PBE0-D3(BJ) run on gas-phase reaction La(SiH3)Cl2 → LaCl2 + SiH3 finished: r(La-Si), leaving ligand, reactant geometry = 3.032 Å, total WMBO to the leaving ligand = 0.85, relaxed force constant of the cleaved bond, before cleavage = 75 N/m, Bader charge of the leaving ligand in the reactant = -0.58 e, electronic dissociation energy to unrelaxed fragments = 241 kJ mol⁻¹